Hf₂PtS₈Sn (space group P3m1) by r2SCAN+rVV10 (remark: without LO-TO splitting) => top optical phonon 367 cm⁻¹